Simulation summary

compound	space group	system	method	lowest optical phonon frequency at Γ (imaginary shown as negative) [1/cm]
Zn2Pb3Te5	I-4m2	same cell size and shape as Hg3Zn2Te5	PET-OMat-S (machine-learned potential)	-43.40
AlMg3Ba2	R-3m	-	HSE06	81.12
Mo4W5	C2/m	-	PBEsol	95.59
AlGaIn2P4	P3m1	4 GPa	GAM	50.65